Computed values

Ag3AuTe2 in R32
functional: PBEsol
elastic stiffness c44: -0.12 GPa

AgCu2AsTe4 in I-42m, biaxially strained by +0.8% in the (001) plane
functional: PBEsol
DOS near E_F (about ±0.2 eV): 0.305 states/eV per atom
strain-induced change in total energy: 0.593 meV atom⁻¹
mean in-plane stress (negative in compression): 0.433 GPa

CoIn in Pm-3m
functional: RPA@PBEsol
remark: doubtful: it includes the strain energy of another functional's geometry
enthalpy of formation: 0.11 eV atom⁻¹

barium aluminum tantalate in Fm-3m
functional: PBEsol
average volume per atom: 12.5 A^3/atom

Sr3BAsO3 in P6_3/mmc
functional: r2SCAN
remark: without LO-TO splitting
maximum zone-center phonon frequency (no LO-TO splitting): 1248 cm-1

MgAgAl4 in C2/m, biaxially strained by +2.4% in the (001) plane
functional: HSE06
remark: without LO-TO splitting
maximum zone-center phonon frequency (no LO-TO splitting): 315 cm-1

NaAgS in F-43m
functional: PET-MAD-S 1.6+D3(BJ) (machine-learned potential)
remark: without LO-TO splitting
maximum zone-center phonon frequency (no LO-TO splitting): 246 cm-1

Sc3Co2Pd in P4/mmm
functional: PBEsol
average volume per atom: 15.5 A^3/atom

Mg2Zn2SeS3 in C2
functional: PBEsol
enthalpy of formation: -1.06 eV atom⁻¹

PdTl2F6 in Fm-3m, -1.5% uniaxial strain along [110]
functional: r2SCAN
remark: without LO-TO splitting
maximum zone-center phonon frequency (no LO-TO splitting): 591 cm-1

Hf2V3Ni in R-3m
functional: PET-OMat-S (machine-learned potential)
VRH shear modulus G: 55.72 GPa
Hill-averaged Young's modulus: 147.9 GPa
elastic stiffness c11: 197.5 GPa
elastic stiffness c12: 105.8 GPa
elastic stiffness c13: 110.1 GPa
elastic stiffness c33: 239.8 GPa

MgLa2SiO6 in I4/m
functional: PBEsol
static dielectric constant ε_0: 24.9

Hg2SnPbAs4 in I-42m
functional: PBEsol
DOS near E_F (about ±0.2 eV): 0.182 states/eV per atom
VRH shear modulus G: 18.39 GPa
Hill-averaged Young's modulus: 49.43 GPa
elastic stiffness c11: 69.03 GPa
elastic stiffness c12: 44.19 GPa
elastic stiffness c13: 45.35 GPa

YRhIn2 in Cmcm, biaxially strained by +1.6% in the (100) plane
functional: PBEsol
DOS near E_F (about ±0.2 eV): 0.591 states/eV per atom
strain-induced change in total energy: 2.695 meV atom⁻¹
mean in-plane stress (negative in compression): 1.042 GPa

Al3PSb2 in Imm2
functional: HSE06
calculated min. direct gap: 1.537 eV

TiSi2C3 in P3m1
functional: HSE06
calculated VBM–CBM gap: 1.96 eV